crystal	space group	case	theory	remark	result
Zn₅SSe₂Te₂(100) slab	I4̄m2	8.2 Å slab	r2SCAN	-	CBM depth below vacuum 3.45 eV
Al6As5N	P31m	-	LDA	-	hole conductivity effective mass (directional harmonic mean) 0.297 m0
MoRuNi	-	(010) thin film, thickness ≈ 8 Å, indices referred to the ordered cell	HSE06	-	density of states within about 0.2 eV of the Fermi energy 0.635 states/eV per atom
GaBSi₄P₂	I4̄	-	LDA	-	isotropic shear modulus μ (Hill approximation) 73.08 GPa; Hill Young's modulus EH 177.1 GPa; max. Γ phonon freq. (computed cell) 693.9 cm⁻¹; mixing energy relative to BSi₂P and GaSi₂P in the I4̄2d structure 52.58 meV/atom; Poisson's ratio νH in the Hill approximation 0.212; HV (empirical estimate) 11.04 GPa
Ti₃Al(100) slab	I4/mmm	5.9 Å slab	HSE06	-	density of states within about 0.2 eV of the Fermi energy 0.648 states/eV per atom
Sn₇Ge₄Si	P3m1	neutral Si-on-Ge antisite (Si(Ge)) (site 1 of 4), 36-atom simulation cell	r2SCAN	-	mean radial shift ⟨Δr⟩ of the defect's first neighbours (negative if inward) -0.049 angstrom; displacement d_max of the most displaced host atom 0.051 angstrom
NpO	Fm3̄m	-	PBEsol	-	net spin moment 1.68 μ_B/atom
Ta2Nb5	I4/mmm	neutral Nb vacancy (site 1 of 3), 35-atom cell	PBEsol	-	density of states within about 0.4 eV of the Fermi energy 1.338 states/eV per atom
Ta₂MoSi₂	P4/mbm	-	MACE-MPA-0 (machine-learned potential)	without LO-TO splitting	highest phonon wavenumber at q = 0 (without LO–TO splitting) 433 cm⁻¹
ZrTi₂PdO	I4/mcm	-	PBEsol	-	density of states within about 0.4 eV of the Fermi energy 0.804 states/eV per atom
ZrTiSi₂Se₂	P4mm	neutral Si-on-Se antisite (Si(Se)) (4-fold site), 24-atom simulation cell	HSE06	-	calculated energy separation between the highest filled and lowest empty states 0.000 eV
In₄Al₂P₃Sb₃	R3	-	PET-OMAD-S (machine-learned potential)	-	elastic stiffness c44 18.88 GPa; max. Γ phonon freq. (computed cell) 348.4 cm⁻¹; Poisson's ratio νH in the Hill approximation 0.323; HV (empirical estimate) 3.274 GPa; polycrystalline longitudinal elastic wave velocity vl 4.130 km/s; polycrystalline shear wave velocity 2.114 km/s
triclinic BiTaO₄	-	-	SevenNet-l3i5+D3(BJ) (machine-learned potential)	-	formation energy -2.28 eV per atom
CsSr₂O₆I	R3	-	SevenNet-0 (machine-learned potential)	-	formation energy -1.74 eV per atom
Ca₄GeTe₄S	I4	-	TASK	-	calculated bandgap 2.66 eV
La₄FeCuCo₂Ge₈	Cm	-	MACE-MPA-0 (machine-learned potential)	-	B0 85 GPa
Nb₂Mo₂O₁₁	R3̄m	-	rVV10	doubtful	hole conductivity effective mass (directional harmonic mean) 2.266 m0
FeMo3B4	Pm	-	HSE06	-	calculated bandgap 0.00 eV
LaScAgGa	F4̄3m	neutral Ag-site vacancy (V(Ag)), 32-atom supercell, referenced to the pure elements	rMS-RPBEl	doubtful: it includes the strain energy of another functional's geometry	formation energy E_f 0.82 eV
Na₅LaW₄O₁₆	I4₁/a	Hg at the Na position (Hg(Na)) (6-fold site), site fraction 1/10	PBEsol	-	total spin magnetic moment of the cell 1 μ_B; largest atomic spin magnetic moment 0.266 μ_B
NbSe₂IBr	P1̄	Cl at the I position (Cl(I)), site fraction 1/6	r²SCAN+D3(BJ)	-	a 6.774 angstrom; lattice constant b 6.866 angstrom; unit-cell parameter c 7.678 angstrom; mean dopant–neighbour distance over the 2 closest atoms 2.659 angstrom; relative change in volume per atom -1.421 %
Sc₂CoGa	P4/mmm	neutral Sc-site vacancy (V(Sc)), 32-atom supercell, referenced to the pure elements	r2SCAN	-	formation energy E_f 2.93 eV
Pt4B	R-3m	(0001) surface, 15.8 Å film	PBEsol	-	E_surf 1.49 J/m^2
Ba4PdAu	C2/c	-	HSE06	-	density of states within about 0.4 eV of the Fermi energy 0.693 states/eV per atom
TiSn₂Pt₂Se₁₀	-	neutral Se-site vacancy (V(Se)) (next to 1 Pt and 2 Sn) in a sheet, 30-atom supercell, referenced to the pure elements	r²SCAN+D3(BJ)-ATM	doubtful: it includes the strain energy of another functional's geometry	formation energy E_f 1.92 eV
MgH₆Cu₃O₆Cl₂	P3̄m1	-	HLE17	-	largest atomic spin magnetic moment 0.587 μ_B
Ru₄Rh₃	P6₃/m	-	PET-OMat-S (machine-learned potential)	-	B0 274 GPa
Co₂Sb₂TeS	P2₁	-	OFR2	-	calculated bandgap 0.00 eV
KInW₂O₈	P3̄m1	neutral K self-interstitial (Kᵢ), 36-atom simulation cell	PBEsol	doubtful: the moment doesn't fit the electron count, so bands are partly filled on this k-mesh	total spin magnetic moment of the cell 0.895 μ_B; largest atomic spin magnetic moment 0.043 μ_B
Ca₃Ru₄Ge₄	I4̄3m	Zn at the Ge position (Zn(Ge)), site fraction 1/12	r2SCAN	-	a 7.565 angstrom; mean dopant–neighbour distance over the 4 closest atoms 2.532 angstrom; relative change in volume per atom 0.216 %
Cd2Zn3S2Te3	Cm	In substituting for Cd (next to 4 Te), 1 in 6	r2SCAN	doubtful	substitutional energy 0.89 eV
Fe₅Pd₇(100) slab	C2/m	19.8 Å slab	LDA	doubtful: it includes the strain energy of another functional's geometry	E_surf 2.67 J/m^2